DFT results

According to B3LYP-D4/C-PCM, the second intermediate in the aqueous oxidation of the Ge-Si bond of Ge(OH)2F-SiH3 (a cluster model of SiGe) by HO2⁻ (3 further explicit waters, etchant at 1 mol/L, multistep oxidation; at this point: with the bond whole) has a germanium–silicon separation along the bond to the leaving group of 2.765 angstrom.
At the B3LYP-D4/C-PCM level, the first transition state in the aqueous oxidation of the Ge-Si bond of Ge(SiH3)3-SiH3 (a cluster model of SiGe) by ClO⁻ (3 further explicit waters, etchant at 1 mol/L, multistep oxidation; at this point: Si-O forms) shows a germanium–silicon separation along the bond to the leaving group of 2.411 angstrom and an absolute value of the imaginary frequency of 52 cm⁻¹.
At the B3LYP-D4/C-PCM level, TS2 (aqueous Ge–Si cleavage by OH⁻, GeH2(SiH3)-SiH3 cluster model of SiGe) (4 further explicit waters, etchant at 1 mol/L, direct path with no adduct; at this point: H transfer) shows a germanium–silicon separation along the bond to the leaving group of 4.126 angstrom and an absolute value of the imaginary frequency of 1176 cm⁻¹.
At the B3LYP-D4/C-PCM level, the third transition state in the aqueous oxidation of the Ge-Si bond of Ge(OH)F2-SiH3 (a cluster model of SiGe) by peracetic acid (3 further explicit waters, etchant at 1 mol/L, multistep oxidation; at this point: 2 Ge-O bonds form, O-O breaks and H transfer) shows a germanium–silicon separation along the bond to the leaving group of 3.185 angstrom and an absolute value of the imaginary frequency of 417 cm⁻¹.